compound	space group	functional	remark	result
Al4CuPd2	P4/mmm	WC	doubtful: it includes the strain energy of another functional's geometry	heat of formation -0.57 eV atom⁻¹
CdZnSi2P3As	P1	PBEsol	-	bulk modulus K 83 GPa